crystal	symmetry	theory	harmonic mean of the directional hole effective masses [m0]	second-order elastic constant C11 [GPa]	second-order elastic constant C12 [GPa]	second-order elastic constant C13 [GPa]	second-order elastic constant C33 [GPa]
GaKSe₂	I4̄2d, #122	PBEsol	0.528	63.53	23.59	18.77	22.13